We ran r2SCAN+D3(BJ)-ATM on $\mathrm{V_{In}}^{0}$ in rhombohedral InGa$_{3}$Te$_{2}$Se$_{2}$ [No. 160] (32 atoms per supercell) (remark: doubtful: the moment doesn't fit the electron count, so bands are partly filled on this k-mesh) and found that its theoretical E$_{LUMO}$ − E$_{HOMO}$ is 0.000 eV. When the (11-20) surface of rhombohedral AgTlO$_{2}$ [No. 166] (slab thickness = 8.6 Å) is calculated with r2SCAN+D4, the theoretical energy band gap is 0.19 eV.